Simulation summary

With a collision-limit estimate on r2SCAN-D4//PBE0-D3(BJ), we obtain for the gas-phase reaction LaCp3(CO) → LaCp3 + CO (remark: not checked against measurements) a log10 of an upper bound on the high-pressure rate constant in s⁻¹ (200 °C) of 12.0 and a log10 of an upper bound on the high-pressure rate constant in s⁻¹ (300 °C) of 12.9.
Calculations on the gas-phase reaction Sb(OtBu)3 → Sb(OtBu)2 + OtBu with a collision-limit estimate on CCSD(T)//PBE0-D3(BJ) (remark: not checked against measurements) yield a log10 of an upper bound on the high-pressure rate constant in s⁻¹ (200 °C) of -15.9, a log10 of an upper bound on the high-pressure rate constant in s⁻¹ (300 °C) of -9.5 and a log10 of an upper bound on the high-pressure rate constant in s⁻¹ (400 °C) of -5.0.
Calculations on the gas-phase reaction InMe2(dmp) → InMe(dmp) + Me (dmp: 3-dimethylaminopropyl) with a collision-limit estimate on CCSD(T)//PBE0-D3(BJ) (remark: not checked against measurements) yield a log10 of an upper bound on the high-pressure rate constant in s⁻¹ (200 °C) of -12.2, a log10 of an upper bound on the high-pressure rate constant in s⁻¹ (300 °C) of -6.9 and a log10 of an upper bound on the high-pressure rate constant in s⁻¹ (400 °C) of -3.2.
Calculations on the gas-phase reaction TiEt4 → TiEt3 + Et with a collision-limit estimate on ωB97M-V//PBE0-D3(BJ) (remark: not checked against measurements) yield a log10 of an upper bound on the high-pressure rate constant in s⁻¹ (200 °C) of -7.6, a log10 of an upper bound on the high-pressure rate constant in s⁻¹ (300 °C) of -2.9 and a log10 of an upper bound on the high-pressure rate constant in s⁻¹ (400 °C) of 0.4.
With a collision-limit estimate on PBE0-D3(BJ), we obtain for the gas-phase reaction AsH2Cl → AsH2 + Cl (remark: not checked against measurements) a log10 of an upper bound on the high-pressure rate constant in s⁻¹ (200 °C) of -17.9, a log10 of an upper bound on the high-pressure rate constant in s⁻¹ (300 °C) of -11.9 and a log10 of an upper bound on the high-pressure rate constant in s⁻¹ (400 °C) of -7.7.
Calculations on the gas-phase reaction ZrCpI3 → ZrCpI2 + I with a collision-limit estimate on ωB97M(2)//PBE0-D3(BJ) (remark: not checked against measurements) yield a log10 of an upper bound on the high-pressure rate constant in s⁻¹ (200 °C) of -18.3, a log10 of an upper bound on the high-pressure rate constant in s⁻¹ (300 °C) of -12.2 and a log10 of an upper bound on the high-pressure rate constant in s⁻¹ (400 °C) of -7.9.
With a collision-limit estimate on ωB97M(2)//PBE0-D3(BJ), we obtain for the gas-phase reaction GeBr4 → GeBr3 + Br (remark: not checked against measurements) a log10 of an upper bound on the high-pressure rate constant in s⁻¹ (200 °C) of -15.7, a log10 of an upper bound on the high-pressure rate constant in s⁻¹ (300 °C) of -9.9 and a log10 of an upper bound on the high-pressure rate constant in s⁻¹ (400 °C) of -5.8.
Calculations on the gas-phase reaction PtBr2 → PtBr + Br with a collision-limit estimate on ωB97M-V//PBE0-D3(BJ) (remark: not checked against measurements; spin-orbit coupling is treated only roughly; the program warned about an electronic state) yield a log10 of an upper bound on the high-pressure rate constant in s⁻¹ (200 °C) of -12.1, a log10 of an upper bound on the high-pressure rate constant in s⁻¹ (300 °C) of -7.0 and a log10 of an upper bound on the high-pressure rate constant in s⁻¹ (400 °C) of -3.5.
Calculations on the gas-phase reaction [AlMe2(OiPr)]2 → 2 AlMe2(OiPr) with a collision-limit estimate on ωB97M(2)//PBE0-D3(BJ) (remark: not checked against measurements) yield a log10 of an upper bound on the high-pressure rate constant in s⁻¹ (200 °C) of -6.3, a log10 of an upper bound on the high-pressure rate constant in s⁻¹ (300 °C) of -1.6 and a log10 of an upper bound on the high-pressure rate constant in s⁻¹ (400 °C) of 1.6.
Calculations on the gas-phase reaction NbOI3 → NbOI2 + I with a collision-limit estimate on r2SCAN-D4//PBE0-D3(BJ) (remark: not checked against measurements) yield a log10 of an upper bound on the high-pressure rate constant in s⁻¹ (200 °C) of -15.8, a log10 of an upper bound on the high-pressure rate constant in s⁻¹ (300 °C) of -10.0 and a log10 of an upper bound on the high-pressure rate constant in s⁻¹ (400 °C) of -5.9.
Calculations on the gas-phase reaction HfI(NMe2)3 → HfI(NMe2)2 + NMe2 with a collision-limit estimate on ωB97M(2)//PBE0-D3(BJ) (remark: not checked against measurements) yield a log10 of an upper bound on the high-pressure rate constant in s⁻¹ (200 °C) of -25.4, a log10 of an upper bound on the high-pressure rate constant in s⁻¹ (300 °C) of -17.4 and a log10 of an upper bound on the high-pressure rate constant in s⁻¹ (400 °C) of -11.7.
With a collision-limit estimate on CCSD(T)//PBE0-D3(BJ), we obtain for the gas-phase reaction [ZnHCl]2 → 2 ZnHCl (remark: not checked against measurements) a log10 of an upper bound on the high-pressure rate constant in s⁻¹ (200 °C) of 7.4, a log10 of an upper bound on the high-pressure rate constant in s⁻¹ (300 °C) of 9.0 and a log10 of an upper bound on the high-pressure rate constant in s⁻¹ (400 °C) of 10.0.
With a collision-limit estimate on ωB97M(2)//PBE0-D3(BJ), we obtain for the gas-phase reaction InPhCl2 → InCl2 + Ph (remark: not checked against measurements) a log10 of an upper bound on the high-pressure rate constant in s⁻¹ (200 °C) of -14.8, a log10 of an upper bound on the high-pressure rate constant in s⁻¹ (300 °C) of -8.8 and a log10 of an upper bound on the high-pressure rate constant in s⁻¹ (400 °C) of -4.6.
Calculations on the gas-phase reaction Sn(CF3)Cl3 → Sn(CF3)Cl2 + Cl with a collision-limit estimate on r2SCAN-D4//PBE0-D3(BJ) (remark: not checked against measurements) yield a log10 of an upper bound on the high-pressure rate constant in s⁻¹ (200 °C) of -20.5, a log10 of an upper bound on the high-pressure rate constant in s⁻¹ (300 °C) of -13.8 and a log10 of an upper bound on the high-pressure rate constant in s⁻¹ (400 °C) of -9.2.
Calculations on the gas-phase reaction PHMe2 → PMe2 + H with a collision-limit estimate on ωB97M(2)//PBE0-D3(BJ) (remark: not checked against measurements) yield a log10 of an upper bound on the high-pressure rate constant in s⁻¹ (200 °C) of -20.5, a log10 of an upper bound on the high-pressure rate constant in s⁻¹ (300 °C) of -14.0 and a log10 of an upper bound on the high-pressure rate constant in s⁻¹ (400 °C) of -9.4.
Calculations on the gas-phase reaction SnPh4 → SnPh3 + Ph with a collision-limit estimate on ωB97M(2)//PBE0-D3(BJ) (remark: not checked against measurements) yield a log10 of an upper bound on the high-pressure rate constant in s⁻¹ (200 °C) of -17.8, a log10 of an upper bound on the high-pressure rate constant in s⁻¹ (300 °C) of -11.1 and a log10 of an upper bound on the high-pressure rate constant in s⁻¹ (400 °C) of -6.5.
With a collision-limit estimate on ωB97M-V//PBE0-D3(BJ), we obtain for the gas-phase reaction PMe2(tBu) → PMe2 + tBu (remark: not checked against measurements) a log10 of an upper bound on the high-pressure rate constant in s⁻¹ (200 °C) of -10.3, a log10 of an upper bound on the high-pressure rate constant in s⁻¹ (300 °C) of -5.0 and a log10 of an upper bound on the high-pressure rate constant in s⁻¹ (400 °C) of -1.3.
Calculations on the gas-phase reaction Hf(iBu)4 → Hf(iBu)3 + iBu with a collision-limit estimate on ωB97M(2)//PBE0-D3(BJ) (remark: not checked against measurements) yield a log10 of an upper bound on the high-pressure rate constant in s⁻¹ (200 °C) of -16.2, a log10 of an upper bound on the high-pressure rate constant in s⁻¹ (300 °C) of -9.7 and a log10 of an upper bound on the high-pressure rate constant in s⁻¹ (400 °C) of -5.1.
With a collision-limit estimate on ωB97M-V//PBE0-D3(BJ), we obtain for the gas-phase reaction MgEt2 → MgEt + Et (remark: not checked against measurements) a log10 of an upper bound on the high-pressure rate constant in s⁻¹ (200 °C) of -7.0, a log10 of an upper bound on the high-pressure rate constant in s⁻¹ (300 °C) of -2.5 and a log10 of an upper bound on the high-pressure rate constant in s⁻¹ (400 °C) of 0.7.
With a collision-limit estimate on ωB97M-V//PBE0-D3(BJ), we obtain for the gas-phase reaction Pt(CO)3(PMe3) → Pt(CO)2(PMe3) + CO (remark: not checked against measurements; at the collision or kT/h limit) a log10 of an upper bound on the high-pressure rate constant in s⁻¹ (300 °C) of 13.1 and a log10 of an upper bound on the high-pressure rate constant in s⁻¹ (400 °C) of 13.1.
With a collision-limit estimate on CCSD(T)//PBE0-D3(BJ), we obtain for the gas-phase reaction ZnMe2 → ZnMe + Me (remark: not checked against measurements) a log10 of an upper bound on the high-pressure rate constant in s⁻¹ (200 °C) of -17.6, a log10 of an upper bound on the high-pressure rate constant in s⁻¹ (300 °C) of -11.4 and a log10 of an upper bound on the high-pressure rate constant in s⁻¹ (400 °C) of -7.1.
With a collision-limit estimate on PBE0-D3(BJ), we obtain for the gas-phase reaction BH3(CO) → BH3 + CO (remark: not checked against measurements) a log10 of an upper bound on the high-pressure rate constant in s⁻¹ (200 °C) of 1.2, a log10 of an upper bound on the high-pressure rate constant in s⁻¹ (300 °C) of 4.0 and a log10 of an upper bound on the high-pressure rate constant in s⁻¹ (400 °C) of 5.9.
Calculations on the gas-phase reaction ZnMeEt → ZnEt + Me with a collision-limit estimate on ωB97M(2)//PBE0-D3(BJ) (remark: not checked against measurements) yield a log10 of an upper bound on the high-pressure rate constant in s⁻¹ (200 °C) of -16.4, a log10 of an upper bound on the high-pressure rate constant in s⁻¹ (300 °C) of -10.4 and a log10 of an upper bound on the high-pressure rate constant in s⁻¹ (400 °C) of -6.2.
Calculations on the gas-phase reaction TaCl4(NEt2) → TaCl4 + NEt2 with a collision-limit estimate on ωB97M(2)//PBE0-D3(BJ) (remark: not checked against measurements) yield a log10 of an upper bound on the high-pressure rate constant in s⁻¹ (200 °C) of -15.7, a log10 of an upper bound on the high-pressure rate constant in s⁻¹ (300 °C) of -9.5 and a log10 of an upper bound on the high-pressure rate constant in s⁻¹ (400 °C) of -5.1.
With a collision-limit estimate on r2SCAN-D4//PBE0-D3(BJ), we obtain for the gas-phase reaction AlH2(SiMe3) → AlH2 + SiMe3 (remark: not checked against measurements) a log10 of an upper bound on the high-pressure rate constant in s⁻¹ (200 °C) of -11.3, a log10 of an upper bound on the high-pressure rate constant in s⁻¹ (300 °C) of -6.3 and a log10 of an upper bound on the high-pressure rate constant in s⁻¹ (400 °C) of -2.8.
Calculations on the gas-phase reaction [BH2F]2 → 2 BH2F with a collision-limit estimate on ωB97M-V//PBE0-D3(BJ) (remark: not checked against measurements; at the collision or kT/h limit) yield a log10 of an upper bound on the high-pressure rate constant in s⁻¹ (400 °C) of 13.1.
Calculations on the gas-phase reaction GaEt3(NMe3) → GaEt3 + NMe3 with a collision-limit estimate on r2SCAN-D4//PBE0-D3(BJ) (remark: not checked against measurements) yield a log10 of an upper bound on the high-pressure rate constant in s⁻¹ (200 °C) of 9.7, a log10 of an upper bound on the high-pressure rate constant in s⁻¹ (300 °C) of 11.2 and a log10 of an upper bound on the high-pressure rate constant in s⁻¹ (400 °C) of 12.3.
With a collision-limit estimate on CCSD(T)//PBE0-D3(BJ), we obtain for the gas-phase reaction GaH2(NMe2) → GaH2 + NMe2 (remark: not checked against measurements) a log10 of an upper bound on the high-pressure rate constant in s⁻¹ (200 °C) of -19.5, a log10 of an upper bound on the high-pressure rate constant in s⁻¹ (300 °C) of -12.8 and a log10 of an upper bound on the high-pressure rate constant in s⁻¹ (400 °C) of -8.1.
Calculations on the gas-phase reaction BiBr → Bi + Br with a collision-limit estimate on CCSD(T)//PBE0-D3(BJ) (remark: not checked against measurements; spin-orbit coupling is treated only roughly) yield a log10 of an upper bound on the high-pressure rate constant in s⁻¹ (200 °C) of -11.7, a log10 of an upper bound on the high-pressure rate constant in s⁻¹ (300 °C) of -7.1 and a log10 of an upper bound on the high-pressure rate constant in s⁻¹ (400 °C) of -3.9.
With a collision-limit estimate on PBE0-D3(BJ), we obtain for the gas-phase reaction NbEt5 → NbEt4 + Et (remark: not checked against measurements) a log10 of an upper bound on the high-pressure rate constant in s⁻¹ (200 °C) of 3.3, a log10 of an upper bound on the high-pressure rate constant in s⁻¹ (300 °C) of 6.4 and a log10 of an upper bound on the high-pressure rate constant in s⁻¹ (400 °C) of 8.6.
Calculations on the gas-phase reaction Fe(MeCp)2 → Fe(MeCp) + MeCp with a collision-limit estimate on r2SCAN-D4//PBE0-D3(BJ) (remark: not checked against measurements; a ground state's spin is unsure) yield a log10 of an upper bound on the high-pressure rate constant in s⁻¹ (200 °C) of -26.7, a log10 of an upper bound on the high-pressure rate constant in s⁻¹ (300 °C) of -18.1 and a log10 of an upper bound on the high-pressure rate constant in s⁻¹ (400 °C) of -12.1.
Calculations on the gas-phase reaction Ge(NMe2)2 → Ge(NMe2) + NMe2 with a collision-limit estimate on PBE0-D3(BJ) (remark: not checked against measurements) yield a log10 of an upper bound on the high-pressure rate constant in s⁻¹ (200 °C) of -10.4, a log10 of an upper bound on the high-pressure rate constant in s⁻¹ (300 °C) of -5.2 and a log10 of an upper bound on the high-pressure rate constant in s⁻¹ (400 °C) of -1.6.